At the DFT (PBEsol) level, RbCaF3 [P4/mbm] shows a formation energy of -3.5 eV per atom. According to r2SCAN+SOC, La5ZnPb3 [P6_3/mcm] has a formation energy of -0.7 eV per atom. At the r2SCAN+rVV10 level, Ta2Mo4C5 [P1] shows a formation energy of -0.3 eV per atom. At the r2SCAN meta-GGA level, Fe5Co3B8 [Cm] (remark: doubtful: it includes the strain energy of another functional's geometry) shows a formation energy of -0.2 eV per atom. According to MS0, LiZrCu2Au2 [Imm2] has a formation energy of -0.4 eV per atom. At the PET-OMat-S (machine-learned potential) level, Ti2Fe3As2 [R3m] shows a formation energy of -0.5 eV per atom. According to SCAN+rVV10, a two-dimensional (2D) nanosheet of Mo4S5Se2Te [Pm] (1-layer slab) (remark: doubtful: it includes the strain energy of another functional's geometry) has a formation energy of -0.8 eV per atom. According to r2SCAN+rVV10, SnGeAs4Te8 [C2/m] has a formation energy of 0.0 eV per atom. At the PET-OMat-S (machine-learned potential) level, Pt2PdTeSe5 [Cm] (remark: doubtful: it includes the strain energy of another functional's geometry) shows a formation energy of -0.4 eV per atom. According to r2SCAN meta-GGA, La2RhSe [R-3m] has a formation energy of -1.5 eV per atom. According to PET-OMat-S+D3(BJ) (machine-learned potential), stannite copper cadmium germanium sulfide has a formation energy of -0.5 eV per atom. At the HSE06 hybrid DFT level, Cs2PdTe2 [Immm] (remark: doubtful: it includes the strain energy of another functional's geometry) shows a formation energy of -1.0 eV per atom. At the MACE-MPA-0 (machine-learned potential) level, D019 WCo3 shows a formation energy of -0.1 eV per atom. At the rMS-RPBEl level, TiTaWAl [F-43m] (remark: doubtful: it includes the strain energy of another functional's geometry) shows a formation energy of -0.2 eV per atom. At the DFT (PBEsol) level, Hf2TaAu [P4/mmm] shows a formation energy of -0.3 eV per atom. According to r2SCAN meta-GGA, FrGaSSe [P-1] has a formation energy of -1.2 eV per atom. According to DFT-LDA, SnGeSeTe [R3m] (remark: doubtful: it includes the strain energy of another functional's geometry) has a formation energy of -0.2 eV per atom. According to vdW-DF, ScNi2P2 [I4/mmm] (remark: doubtful: it includes the strain energy of another functional's geometry) has a formation energy of -0.8 eV per atom. At the DFT-LDA level, Sn4Ge4Se5Te3 [Pm] (remark: doubtful: it includes the strain energy of another functional's geometry) shows a formation energy of -0.3 eV per atom. At the r2SCAN+SOC level, In3Ga4PAs6 [Cm] shows a formation energy of -0.4 eV per atom. At the r2SCAN meta-GGA level, ZrCoZn4 [Pmma] shows a formation energy of -0.2 eV per atom. At the HSE06 hybrid DFT level, K2InGaTe4 [I-4] shows a formation energy of -0.8 eV per atom. At the OFR2 level, In2ZrF6 [P-3m1] (remark: doubtful: it includes the strain energy of another functional's geometry) shows a formation energy of -2.8 eV per atom. According to r2SCAN+D3(BJ), TaNb2WO8 [Imm2] has a formation energy of -2.4 eV per atom.